Computed values

Calculations on a film of NbGa3(101) on Al2Ge2O7(100) with r2SCAN+rVV10 (remark: this method failed a lab check: work of separation) yield a work of separation of 1.61 J/m².